Within binary-encounter-Bethe (BEB) theory on Hartree-Fock orbitals with an ωB97M-V threshold, gaseous YCl3(NCMe) (name: (acetonitrile)trichloroyttrium) (remark: not checked against measurements; Hartree-Fock's electronic state may differ from DFT's) is found to have a total ionization cross section at an incident electron energy of 100 eV of 18.5 Å², a total ionization cross section at an incident electron energy of 200 eV of 14.5 Å², a total ionization cross section at an incident electron energy of 500 eV of 8.41 Å² and a total ionization cross section at an incident electron energy of 1000 eV of 5.08 Å².
gaseous SnCl2Br2 (name: dibromodichlorotin) was studied in binary-encounter-Bethe (BEB) theory on Hartree-Fock orbitals with an ωB97M-V threshold (remark: not checked against measurements), where its total ionization cross section at an incident electron energy of 100 eV equals 15.4 Å², its total ionization cross section at an incident electron energy of 200 eV equals 11.7 Å², its total ionization cross section at an incident electron energy of 500 eV equals 6.61 Å² and its total ionization cross section at an incident electron energy of 1000 eV equals 3.94 Å².
Within binary-encounter-Bethe (BEB) theory on Hartree-Fock orbitals with an ωB97M-V threshold, gaseous Sn(GeH3)Cl3 (name: trichloro(germyl)tin) (remark: not checked against measurements) is found to have a total ionization cross section at an incident electron energy of 100 eV of 15.7 Å², a total ionization cross section at an incident electron energy of 200 eV of 11.9 Å², a total ionization cross section at an incident electron energy of 500 eV of 6.71 Å² and a total ionization cross section at an incident electron energy of 1000 eV of 3.99 Å².
Within binary-encounter-Bethe (BEB) theory on Hartree-Fock orbitals with an ωB97M-V threshold, gaseous Al(nBu)Cl2 (name: butyldichloroaluminium) (remark: not checked against measurements) is found to have a total ionization cross section at an incident electron energy of 100 eV of 18.3 Å², a total ionization cross section at an incident electron energy of 200 eV of 14.3 Å², a total ionization cross section at an incident electron energy of 500 eV of 8.23 Å² and a total ionization cross section at an incident electron energy of 1000 eV of 4.95 Å².
gaseous InCl3(AsH3) (name: (arsine)trichloroindium) was studied in binary-encounter-Bethe (BEB) theory on Hartree-Fock orbitals with an ωB97M-V threshold (remark: not checked against measurements), where its total ionization cross section at an incident electron energy of 100 eV equals 16.6 Å², its total ionization cross section at an incident electron energy of 200 eV equals 13.0 Å², its total ionization cross section at an incident electron energy of 500 eV equals 7.62 Å² and its total ionization cross section at an incident electron energy of 1000 eV equals 4.63 Å².
Within binary-encounter-Bethe (BEB) theory on Hartree-Fock orbitals with an ωB97M-V threshold, gaseous Zn(OH)2 (name: dihydroxozinc) (remark: not checked against measurements) is found to have a total ionization cross section at an incident electron energy of 100 eV of 6.49 Å², a total ionization cross section at an incident electron energy of 200 eV of 5.83 Å², a total ionization cross section at an incident electron energy of 500 eV of 3.91 Å² and a total ionization cross section at an incident electron energy of 1000 eV of 2.54 Å².
gaseous GaCl3(NH3) (name: amminetrichlorogallium) was studied in binary-encounter-Bethe (BEB) theory on Hartree-Fock orbitals with an ωB97M-V threshold (remark: not checked against measurements), where its total ionization cross section at an incident electron energy of 100 eV equals 14.1 Å², its total ionization cross section at an incident electron energy of 200 eV equals 11.3 Å², its total ionization cross section at an incident electron energy of 500 eV equals 6.74 Å² and its total ionization cross section at an incident electron energy of 1000 eV equals 4.15 Å².
gaseous ScCl2(OEt) (name: dichloro(ethoxo)scandium) was studied in binary-encounter-Bethe (BEB) theory on Hartree-Fock orbitals with an ωB97M-V threshold (remark: not checked against measurements; Hartree-Fock's electronic state may differ from DFT's), where its total ionization cross section at an incident electron energy of 100 eV equals 15.5 Å², its total ionization cross section at an incident electron energy of 200 eV equals 12.4 Å², its total ionization cross section at an incident electron energy of 500 eV equals 7.34 Å² and its total ionization cross section at an incident electron energy of 1000 eV equals 4.46 Å².
Within binary-encounter-Bethe (BEB) theory on Hartree-Fock orbitals with an ωB97M-V threshold, gaseous In(OAc)3 (name: tris(acetato)indium) (remark: not checked against measurements) is found to have a total ionization cross section at an incident electron energy of 100 eV of 23.2 Å², a total ionization cross section at an incident electron energy of 200 eV of 20.0 Å², a total ionization cross section at an incident electron energy of 500 eV of 12.6 Å² and a total ionization cross section at an incident electron energy of 1000 eV of 7.85 Å².
Within binary-encounter-Bethe (BEB) theory on Hartree-Fock orbitals with an ωB97M-V threshold, gaseous ReO3 (name: rhenium trioxide) (remark: not checked against measurements; its ionization threshold is unsure; Hartree-Fock's electronic state may differ from DFT's) is found to have a total ionization cross section at an incident electron energy of 100 eV of 7.22 Å², a total ionization cross section at an incident electron energy of 200 eV of 6.37 Å², a total ionization cross section at an incident electron energy of 500 eV of 4.07 Å² and a total ionization cross section at an incident electron energy of 1000 eV of 2.56 Å².
Within binary-encounter-Bethe (BEB) theory on Hartree-Fock orbitals with an ωB97M-V threshold, gaseous SnCl4(NCMe) (name: (acetonitrile)tetrachlorotin) (remark: not checked against measurements) is found to have a total ionization cross section at an incident electron energy of 100 eV of 20.6 Å², a total ionization cross section at an incident electron energy of 200 eV of 16.0 Å², a total ionization cross section at an incident electron energy of 500 eV of 9.25 Å² and a total ionization cross section at an incident electron energy of 1000 eV of 5.56 Å².
gaseous MnBr3 (name: manganese tribromide) was studied in binary-encounter-Bethe (BEB) theory on Hartree-Fock orbitals with an ωB97M-V threshold (remark: not checked against measurements; its ionization threshold is unsure; Hartree-Fock's electronic state may differ from DFT's), where its total ionization cross section at an incident electron energy of 100 eV equals 13.4 Å², its total ionization cross section at an incident electron energy of 200 eV equals 10.4 Å², its total ionization cross section at an incident electron energy of 500 eV equals 6.08 Å² and its total ionization cross section at an incident electron energy of 1000 eV equals 3.69 Å².
gaseous FeOBr2 (name: dibromooxoiron) was studied in binary-encounter-Bethe (BEB) theory on Hartree-Fock orbitals with an ωB97M-V threshold (remark: not checked against measurements; its ionization threshold is unsure; Hartree-Fock's electronic state may differ from DFT's), where its total ionization cross section at an incident electron energy of 100 eV equals 10.8 Å², its total ionization cross section at an incident electron energy of 200 eV equals 8.64 Å², its total ionization cross section at an incident electron energy of 500 eV equals 5.18 Å² and its total ionization cross section at an incident electron energy of 1000 eV equals 3.18 Å².
gaseous BEtCl2 (name: dichloro(ethyl)borane) was studied in binary-encounter-Bethe (BEB) theory on Hartree-Fock orbitals with an ωB97M-V threshold (remark: not checked against measurements), where its total ionization cross section at an incident electron energy of 100 eV equals 12.8 Å², its total ionization cross section at an incident electron energy of 200 eV equals 10.0 Å², its total ionization cross section at an incident electron energy of 500 eV equals 5.79 Å² and its total ionization cross section at an incident electron energy of 1000 eV equals 3.49 Å².
gaseous C2H5Br (name: bromoethane) was studied in binary-encounter-Bethe (BEB) theory on Hartree-Fock orbitals with an ωB97M-V threshold (remark: not checked against measurements), where its total ionization cross section at an incident electron energy of 100 eV equals 9.29 Å², its total ionization cross section at an incident electron energy of 200 eV equals 7.14 Å², its total ionization cross section at an incident electron energy of 500 eV equals 4.08 Å² and its total ionization cross section at an incident electron energy of 1000 eV equals 2.45 Å².
Within binary-encounter-Bethe (BEB) theory on Hartree-Fock orbitals with an ωB97M-V threshold, gaseous SiOCl (name: chlorooxosilicon) (remark: not checked against measurements) is found to have a total ionization cross section at an incident electron energy of 100 eV of 6.86 Å², a total ionization cross section at an incident electron energy of 200 eV of 5.49 Å², a total ionization cross section at an incident electron energy of 500 eV of 3.23 Å² and a total ionization cross section at an incident electron energy of 1000 eV of 1.96 Å².